First-principles data

| crystal | system | method | remark | result |
|---|---|---|---|---|
| wurtzite-type GaN with scandium on 25% of the cation sites, segregated to every second (0001) plane | variable-cell relaxation to zero stress, Ga36Sc12N48 supercell, single-domain state | r2SCAN+rVV10 | not checked against measurements | C11 305 GPa; C12 133 GPa; C13 117 GPa; C33 292 GPa; C44 73 GPa |
| Pca2₁ ZrO2 with 6.25% Sc on cation sites, compensated by vacancies on 1.56% of O sites | ε_biax = -1%, (111) film, one Zr30Sc2O63 SQS, monodomain, axes: 1 long, 3 along P (P = 0 in fluorite) | DFT (r2SCAN) | not checked against measurements | C11 371 GPa; C22 385 GPa; C33 387 GPa; C23 132 GPa; C13 116 GPa; C12 152 GPa |
| Y-substituted wurtzite Al0.75Sc0.25N (16.7% cation-site substitution) | (0001)-oriented film at -3% biaxial strain, single Al28Sc12Y8N48 special quasirandom structure, monodomain | DFT (LDA) | not checked against measurements | C11 268 GPa; C12 157 GPa; C13 137 GPa; C33 232 GPa; C44 63 GPa |
| o-ZrO2 (Pca2₁, polar) | (111) layer strained biaxially by 0%, no domain walls, long axis as 1 and polarization direction as 3, fluorite taken as the nonpolar reference | DFT (LDA) | not checked against measurements | C11 405 GPa; C22 394 GPa; C33 373 GPa; C23 133 GPa; C13 129 GPa; C12 167 GPa |
| polar orthorhombic (Pca21) HfO2 with N on 3.12% of the anion sites and F on 3.12% of the anion sites | stress-free, Hf32O60N2F2 cell, single domain, axis 1 the long one and 3 along the polarization as counted from fluorite | DFT (LDA) | not checked against measurements | C11 431 GPa; C22 418 GPa; C33 415 GPa; C23 145 GPa; C13 136 GPa; C12 171 GPa |
| wurtzite GaN co-doped with Ca (25% of cation sites) and Ti (25% of cation sites) | cell and ions relaxed to zero stress, one Ga24Ca12Ti12N48 SQS cell, single ferroelectric domain | DFT-PBEsol | not checked against measurements | C11 219 GPa; C12 121 GPa; C13 108 GPa; C33 182 GPa; C44 60 GPa |
| wurtzite GaN with La on 33.3% of the cation sites | stress-free, one quasi-random Ga32La16N48 cell, single domain | r2SCAN+rVV10 | not checked against measurements | C11 174 GPa; C12 101 GPa; C13 102 GPa; C33 211 GPa; C44 34 GPa |
| polar orthorhombic (Pca21) ZrO2 with La on 6.25% of the cation sites and F on 3.12% of the anion sites | stress-free, one quasi-random Zr30La2O62F2 cell, single domain, axis 1 the long one and 3 along the polarization as counted from fluorite | r2SCAN+rVV10 | not checked against measurements | C11 335 GPa; C22 369 GPa; C33 359 GPa; C23 129 GPa; C13 106 GPa; C12 138 GPa |
| wurtzite Al0.67Sc0.33N with Y on 16.7% of the cation sites | (0001) film at -1% biaxial strain, one quasi-random Al24Sc16Y8N48 cell, single domain | DFT (r2SCAN) | not checked against measurements | C11 258 GPa; C12 148 GPa; C13 130 GPa; C33 185 GPa; C44 86 GPa |
| Pca2₁ Hf0.5Zr0.5O2 with 6.25% Ca on cation sites, compensated by vacancies on 3.12% of O sites | stress-free, one Hf15Zr15Ca2O62 SQS, monodomain, 1 = long axis, 3 = polarization direction with fluorite as the nonpolar reference | r2SCAN+rVV10 | not checked against measurements | C11 359 GPa; C22 371 GPa; C33 375 GPa; C23 127 GPa; C13 118 GPa; C12 147 GPa |
| Gd-substituted wurtzite GaN (16.7% cation-site substitution) | (0001)-oriented film at 0% biaxial strain, single Ga40Gd8N48 special quasirandom structure, monodomain | r2SCAN+rVV10 | not checked against measurements | C11 283 GPa; C12 132 GPa; C13 113 GPa; C33 289 GPa; C44 74 GPa |
| Ce-substituted Pca2₁ HfO2, 6.25% of cation sites | ε_biax = +2%, (111) film, one Hf30Ce2O64 SQS, monodomain, axes: 1 long, 3 along P (P = 0 in fluorite) | DFT (r2SCAN) | not checked against measurements | C11 266 GPa; C22 380 GPa; C33 376 GPa; C23 115 GPa; C13 66 GPa; C12 96 GPa |